DFT results

Q: What does DFT-LDA give for BaZn (P4/mmm) (remark: doubtful: it includes the strain energy of another functional's geometry)?
A: The ΔH_f is -0.1 eV per atom.

Task: estimate the DFT (PBEsol) result for monoclinic Ta₃GeAs₅ (C2).
Answer: B_0 158 GPa

Task: estimate the r2SCAN meta-GGA result for trigonal MgLuAu₂Zn₂ (P-3m1) (lattice parameters set to MgLaAu₂Zn₂ values).
Answer: average DOS within approximately ±0.2 eV of the Fermi level 0.413 states/eV per atom, direction-averaged ω_p 6.341 eV, ab-plane unscreened plasma frequency 6.646 eV, intraband plasma frequency ω_p (E ∥ c) 5.681 eV, ⟨ρλ⟩ (orientational average) 11.25 10⁻¹⁶ Ω m² and ρλ perpendicular to the c-axis 10.36 10⁻¹⁶ Ω m²

Q: What does PBEsol on HSE06 bands + spin-orbit coupling give for InBN2 (I-42d)?
A: The isotropically averaged electron mobility μ_e at 300 K is 284.3 cm²/Vs, the basal-plane electron mobility at 300 K is 316.6 cm²/Vs, the electron mobility along the c axis at 300 K is 219.7 cm²/Vs, the hole mobility at 300 K averaged over x, y and z is 61.18 cm²/Vs, the mobility of holes parallel to the basal plane at T = 300 K is 66.68 cm²/Vs and the out-of-plane (c-axis) hole mobility at 300 K is 50.18 cm²/Vs.

Task: estimate the DFT-LDA result for orthorhombic ordered MgS₀.₂₅Te₀.₇₅ (Amm2).
Answer: CBM effective mass 0.23 mₑ

Task: estimate the HSE06 hybrid DFT result for monoclinic CsRbLi₂SnSe₄ (P2).
Answer: calculated VBM–CBM gap 2.7 eV

Task: estimate the r2SCAN meta-GGA result for rhombohedral ordered In₀.₂Ga₀.₈Sb₀.₄As₀.₆ (R3m).
Answer: volume 26 Å³ per atom

Q: What does DFT (PBEsol) give for tetragonal ZrInGa₂ (I-4m2)?
A: The softest optical mode frequency at q = 0 (negative if unstable) is 84.17 1/cm, the phonon-limited basal-plane resistivity at 300 K is 11.43 micro-ohm cm, the phonon contribution to the c-axis resistivity at 300 K is 12.72 micro-ohm cm, the electron-phonon coupling strength λ is 0.235 and the 300 K electron mean free path is 14.57 nm.